compound	case	functional	remark	result
surface step Ir(chd)* → Ir* + chd* on the Ir(211) surface	chd: 1,3-cyclohexadiene	RPBE//rev-vdW-DF2	the barrier may be too low, as DFT didn't follow the whole path; the barrier may be far too high, as the path may not begin at the reactant's lowest pose; the saddle is mainly another motion than the bond's breaking	intrinsic activation energy of the surface step, from the adsorbed reactant 0.96 eV
surface reaction HCOOH_ads → HCOO_ads + H_ads on Rh(211) with 5.6 × 10¹⁴ cm⁻² of preadsorbed Cl	in-plane cell area 1.07 nm²	rev-vdW-DF2	this method missed its lab check on clean surfaces' barriers	intrinsic activation energy of the surface step, from the adsorbed reactant 0.55 eV; reverse reaction barrier with respect to separately adsorbed products 0.71 eV; ΔΔE_TS (covered − clean, each vs. gas phase) 0.62 eV